Simulation summary

| crystal | system | theory | remark | thermochemical threshold energy at 0 K [eV] |
|---|---|---|---|---|
| reaction CrO2(OH)(g) + e⁻ → CrO2(g) + OH⁻(g) | - | CCSD(T)//ωB97X-D3(BJ) | not checked against measurements; some of this molecule's thresholds have a large triples correction; spin-contaminated | 2.44 |
| the gas-phase ion-pair formation e⁻ + SiMe3(OEt) → SiMe2(OEt)⁺ + CH3⁻ + e⁻ | - | ωB97M-V//ωB97X-D3(BJ) | not checked against measurements | 9.76 |
| gas-phase dipolar dissociation e⁻ + AuCl(PH3) → AuCl⁻ + PH3⁺ + e⁻ | - | ωB97M-V//ωB97X-D3(BJ) | not checked against measurements | 10.09 |
| the gas-phase ion-pair formation e⁻ + InClI2 → InClI⁺ + I⁻ + e⁻ | - | CCSD(T)//ωB97X-D3(BJ) | not checked against measurements | 7.33 |
| gas-phase dissociative ionization e⁻ + WO(OMe) → WO + OCH3⁺ (rearranged) + 2 e⁻ | - | CCSD(T)//ωB97X-D3(BJ) | not checked against measurements; a ground state's spin is unsure | 11.47 |
| electron-induced loss of a singly charged hydrogen cation from gas-phase BH2I leaving neutral BHI and 2 free electrons | - | r²SCAN-D4//ωB97X-D3(BJ) | not checked against measurements | 17.79 |
| the gas-phase dissociative electron attachment e⁻ + CCl3O → COCl2 + Cl⁻ | parent molecule: trichloromethoxy radical | CCSD(T)//ωB97X-D3(BJ) | not checked against measurements | -4.27 |
| MoF3⁻ + Cl dissociation channel of electron attachment to an isolated MoF3Cl molecule | - | r²SCAN-D4//ωB97X-D3(BJ) | not checked against measurements; a ground state's spin is unsure | 2.35 |
| gas-phase EI fragmentation pathway AlH3(OH2) + e⁻ → [AlH3]⁺ + H2O + 2e⁻ | - | PBE0-D3(BJ)//ωB97X-D3(BJ) | not checked against measurements | 10.98 |
| the gas-phase ion-pair formation e⁻ + FeF2(CO)4 → FeF(CO)4⁺ + F⁻ + e⁻ | - | r²SCAN-D4//ωB97X-D3(BJ) | not checked against measurements; a ground state's spin is unsure | 9.02 |
| gas-phase dissociative electron attachment e⁻ + MnMe(CO)3 → MnMe(CO)2⁻ + CO | - | r²SCAN-D4//ωB97X-D3(BJ) | not checked against measurements; the double hybrid and the other functionals disagree; a ground state's spin is unsure | 0.05 |
| gas-phase ion-pair formation e⁻ + Mg(EtCp) → Mg⁺ + EtCp⁻ + e⁻ | - | CCSD(T)//ωB97X-D3(BJ) | not checked against measurements | 7.80 |